[r²SCAN] tetragonal Ta2VRe2 [I4mm, #107]: formation energy = -0.43 eV/atom
[r²SCAN] orthorhombic CuBSeS [I212121, #24]: formation energy = -0.31 eV/atom